DFT results

monoclinic HfTiO4 in Cm, +1% uniaxial strain parallel to [010] by PET-OMat-S (machine-learned potential) → cell volume per atom 13.6 Å³ per atom
cubic NbCoPb in F-43m, +4.5% isotropic strain within the (110) plane by PET-OMAD-S (machine-learned potential) → cell volume per atom 18.7 Å³ per atom